Simulation summary

| formula | case | functional | remark | result |
|---|---|---|---|---|
| SiH₂F₂* → SiHF₂* + H* on Ir(100) | - | optB88-vdW//rev-vdW-DF2 | the same calculation in rev-vdW-DF2 missed its lab check; it probably has a faster way to split; no saddle, as the path falls straight to the products; a reactant or product has no intact minimum | barrier along the proposed path, relative to the gas-phase reactant -0.31 eV |
| reaction NiCp(NO)* → Ni(cyclo[CCHCHCHCH])(NO)* + H* on Ni-terminated δ-Ni2Si(100) (axes b < a < c) precovered with 3.8 Cl per nm² | 1.05 nm² cell | RPBE//rev-vdW-DF2 | the layer rearranges into a higher form than its reference, and a lower one may exist; no saddle was found on the path | barrier along the proposed path, relative to the gas-phase reactant 1.11 eV; adsorbate-induced change in the proposed pathway's maximum energy with respect to the clean surface (gas reference) 1.23 eV |
| reaction Sc(Me-amd)Cp2* → Sc(Me-amd)(Cp)* + (Cp)* on Al/Sc-terminated Al3Sc(111) precovered with 2.5 CH3CH(CH2)CH3 per nm² | 2.03 nm² cell, Me-amd: N,N'-dimethylacetamidinate | r²SCAN+rVV10//rev-vdW-DF2 | the same calculation in rev-vdW-DF2 missed its lab check on clean surfaces' barriers; the barrier may be far too high, as the path may not begin at the reactant's lowest pose; the barrier may be far too high, as the top wasn't joined to the reactant; any barrier to entering the layer is left out; no saddle, as the path falls straight to the products | barrier along the proposed path, relative to the gas-phase reactant 0.04 eV |
| reaction Al(CH3CH(CH2)CH3)3* → Al(CH3CH(CH2)CH3)2* + CH3CH(CH2)CH3* on Al-terminated θ-CuAl2(001) precovered with 1.6 hfac per nm² | 1.83 nm² cell, hfac: hexafluoroacetylacetonate | RPBE//rev-vdW-DF2 | the barrier may be far too high, as the top wasn't joined to the reactant; no saddle, as the path falls straight to the products | barrier along the proposed path, relative to the gas-phase reactant 2.67 eV |
| the reaction RuOF4* → RuF4* + O* on Ru(0001) precovered with 11.8 Si per nm² | 1.02 nm² cell | RPBE//rev-vdW-DF2 | the layer has a lower arrangement that the search missed; the surface itself rearranges; no saddle was found on the path; further bonds break past the saddle | barrier along the proposed path, relative to the gas-phase reactant -5.79 eV; adsorbate-induced change in the proposed pathway's maximum energy with respect to the clean surface (gas reference) -2.85 eV |
| Si₂H₆(ads) → SiH₃SiH₂(ads) + H(ads) on WSi₂(112) (tetragonal, Si termination, W precoverage 18.5 nm⁻²) | 1.24 nm² cell | r²SCAN+rVV10//rev-vdW-DF2 | the same calculation in rev-vdW-DF2 missed its lab check on clean surfaces' barriers; the surface itself rearranges; the layer is metastable; no saddle, as the path falls straight to the products; a reactant or product has no intact minimum; further bonds break past the saddle | barrier along the proposed path, relative to the gas-phase reactant -4.97 eV |
| Cl–H bond cleavage in HCl* on Si-terminated Mo₃Si(110) precovered to 11.8 N per nm² | 1.35 nm² cell | rev-vdW-DF2 | this method missed its lab check on clean surfaces' barriers; the layer has a lower arrangement that the search missed; the surface itself rearranges; counts from the reactant's rearranged layer; the top may be too high, as its layer is in a higher form than the reactant's; may include a further rebuilding of the surface; the barrier may be far too high, as the top wasn't joined to the reactant; any barrier to entering the layer is left out; no saddle, as the path falls straight to the products | barrier along the proposed path, relative to the gas-phase reactant 0.29 eV |
| the reaction Rh(MeCp)(chd)* → Rh(chd)* + (MeCp)* on Rh(211) precovered with 1.7 (MeCp) per nm² | 1.78 nm² cell, chd: 1,3-cyclohexadiene | RPBE//rev-vdW-DF2 | the layer has a lower arrangement that the search missed; the barrier may be far too high, as the top wasn't joined to the reactant; no saddle, as the path falls straight to the products | barrier along the proposed path, relative to the gas-phase reactant 1.60 eV |
| dissociation of adsorbed MoO₂F₂ into adsorbed MoO₂F and F on Si-precovered Mo(110) (10.7 Si atoms per nm²) | 1.12 nm² cell | RPBE//rev-vdW-DF2 | no saddle, as the path falls straight to the products; the top lies below the separated reactants or products | barrier along the proposed path, relative to the gas-phase reactant -1.17 eV |
| MoF₅* dissociation to MoF₄* + F* over Si-precovered, Si-terminated tetragonal MoSi₂(112) (16.9 adatoms/nm²) | 1.24 nm² cell | r²SCAN+rVV10//rev-vdW-DF2 | the same calculation in rev-vdW-DF2 missed its lab check on clean surfaces' barriers; the layer has a lower arrangement that the search missed; the surface itself rearranges; counts from the reactant's rearranged layer; no saddle, as the path falls straight to the products; the top lies below the separated reactants or products | barrier along the proposed path, relative to the gas-phase reactant -2.10 eV |
| the reaction AlCl3* → AlCl2* + Cl* on Al-terminated Al3Ta(110) precovered with 17.9 Ta per nm² | 1.4 nm² cell | optB88-vdW//rev-vdW-DF2 | the same calculation in rev-vdW-DF2 missed its lab check on clean surfaces' barriers; no saddle, as the path falls straight to the products; a reactant or product has no intact minimum; further bonds break past the saddle | barrier along the proposed path, relative to the gas-phase reactant -4.39 eV |
| reaction Ti(N(CH3)2)3(Cp)* → Ti(CH3NCH2)(N(CH3)2)2(Cp)* + H* on Si-terminated C54-TiSi2(111) precovered with 13.2 H per nm² | 1.82 nm² cell | r²SCAN+rVV10//rev-vdW-DF2 | the same calculation in rev-vdW-DF2 missed its lab check on clean surfaces' barriers; the layer has a lower arrangement that the search missed; the surface itself rearranges; counts from the reactant's rearranged layer; the top may be too high, as its layer is in a higher form than the reactant's; the search may have missed a lower arrangement of the layer; may include a further rebuilding of the surface; no saddle, and the path may rise further | barrier along the proposed path, relative to the gas-phase reactant 0.39 eV |